Sr₈P₅I (I-4, No. 82) was studied in strained cells' stresses (r2SCAN+rVV10), where its P-wave modulus M as provided to AMSET equals 74 GPa.
TiGeO₃ (R-3, No. 148) was studied in strained cells' stresses (r2SCAN+U+rVV10), where its P-wave modulus M as provided to AMSET equals 88 GPa.
Within strained cells' stresses (r2SCAN), CdInPS (R3m) is found to have a P-wave modulus M as provided to AMSET of 98 GPa.
Within strained cells' stresses (r2SCAN+rVV10), InSe₂ (C2/m, No. 12) is found to have a P-wave modulus M as provided to AMSET of 54 GPa.